DFT results

An O atom (neighbours Ga at 1.80 Å (which has 4 O), Ga at 1.92 Å (5 O), In at 2.05 Å (6 O); 3.41 Å from the defect) at an O vacancy (charge +2; the missing O was bonded to 2 Ga and 1 Zn; nearest metals Ga at 2.3 Å, Zn at 2.6 Å, Ga at 3.0 Å, Ga at 3.4 Å and Zn at 3.4 Å) in InGaZnO4 with an amorphous structure was studied in r2SCAN with half a core hole (remark: such values missed their lab check; a learned potential made the glass), where its O K-edge XAS onset shift vs. the same atom in the defect-free structure equals -0.06 eV and its O K-edge NEXAFS centroid shift referenced to the same atom without the defect equals 0.01 eV.